Simulation summary

When a (111) thin film of Sn (tin) (around 8 angstroms thick, outermost tin swapped out for silver) is calculated with PBEsol, the WF is 4.3 eV.